Calculated properties

InGa2AlSb3As in Amm2 by r2SCANh (remark: doubtful: it includes the strain energy of another functional's geometry) => enthalpy of mixing ΔH_mix from the Amm2 end members InGa2AlSb4 and InGa2AlAs4 13.88 meV/atom